GaN, complex formed by the N self-interstitial and a Mn-on-Ga substitution, charge +1, spin 2, about Cs symmetry, nucleus: Ga with 4 N at 1.94 to 1.96 Å, 3.17 Å from the atom with the most spin, mean of 2 alike / HSE06 hybrid DFT (remark: a state with opposed spins is lower; not HSE06's ground state) / CQ(⁶⁹Ga) 6.95 MHz / asymmetry parameter of the electric-field-gradient (EFG) tensor 0.22 / Voronoi spin population of the atom 0.009 electrons / net s-electron spin within the atom's projector augmented-wave sphere 0.003 electrons / PAW-sphere p spin population of the atom 0.006 electrons / d-orbital spin population in the atom's PAW sphere 0.001 electrons